| crystal | symmetry | system | functional | average nearest-neighbour interatomic distance [angstrom] | geometric slab thickness excluding atomic radii [angstrom] | shortest interatomic distance [angstrom] |
|---|---|---|---|---|---|---|
| RuTiGe(001) | #129 | 6.1 Å film | GGA-PBEsol | 2.582 | 3.371 | 2.576 |
| TiSiGe | F222 | (110) surface, 4.2 Å film | GGA-PBEsol | 2.496 | 3.226 | 2.490 |